When NbBiCa₂O₆ [P2₁/c] is calculated with DFT (r2SCAN), the formation energy is -2.70 eV/atom. We ran hybrid DFT (HSE06) on ZnTiWO6 [P3] and found that its formation energy is -2.30 eV/atom. When Pt₄BeS₅ [I4̄m2] is calculated with DFT (r2SCAN), the formation energy is -0.67 eV/atom. When Al₂IrMg [P4₂/mnm] is calculated with hybrid DFT (HSE06), the formation energy is -0.72 eV/atom. When TaMgBaN₃ [C2/c] is calculated with DFT (r2SCAN), the formation energy is -1.32 eV/atom. We ran DFT (r2SCAN) on VW6O12 [P1] and found that its formation energy is -1.99 eV/atom. We ran r2SCAN+rVV10 on Hf₂As₃Se [P4mm] and found that its formation energy is -0.99 eV/atom. We ran r2SCAN+rVV10 on ordered Hg₀.₅Cd₀.₅Br₂ [R3̄m] and found that its formation energy is -0.79 eV/atom. When CrTiVO6 [Pc] is calculated with r2SCAN+U, the formation energy is -2.64 eV/atom. We ran DFT (PBEsol) on SrRbAsO₃ [P2₁3] and found that its formation energy is -2.03 eV/atom. When SnIn [I4₁md] is calculated with DFT (PBEsol), the formation energy is 0.03 eV/atom. When K₆O₂Br₄ [R3̄c] is calculated with r2SCAN+rVV10, the formation energy is -1.63 eV/atom.